DFT results

## Ba2CaGe4O12Pb [I4/mmm, No. 139]
PBE results
remark: doubtful: it includes the strain energy of another functional's geometry
E_form: -1.84 eV/atom

## Na2TeO3 [P321]
MACE-MPA-0+D3(BJ) (machine-learned potential) results
E_form: -1.66 eV/atom
lab value: Na2TeO3 (P21/c): formation enthalpy -1.733 eV/atom